r2SCAN ΔSCF on r2SCAN+rVV10 geometries gives a C atom (bonded to 3 H and N; one of 2 alike) of intact adsorbed SiMe3(NMe2) on clean Ir(111) (at a coverage of 0.98/nm²) (remark: its lab check passed, but had no case like this) a C 1s core-level binding energy relative to EF (calibrated against one experimental peak) of 285.10 eV.

PBEsol ΔSCF on r2SCAN+rVV10 geometries predicts that a C atom (bonded to H, N and 2 C; one of 2 alike) of intact adsorbed SiH3(NiPr2) on HfO2(-111) (monoclinic, hydroxylated, 2.3 terminal OH nm⁻² + 2.3 bridging OH nm⁻²) (at a coverage of 0.76/nm²) (remark: its lab check passed, but had no case like this) has a C 1s binding energy (referenced to the vacuum level of the adsorbate-free surface, calibrated to one measured line) of 290.59 eV.